Computed values

crystal & space group & theory & remark & total-energy difference E − E(ordered P2) [meV per atom] \\
\hline
ordered In₀.₅Al₀.₂₅Ga₀.₂₅P₀.₅As₀.₅ & P1, #1 & WC & doubtful: it includes the strain energy of another functional's geometry & 5.204 \\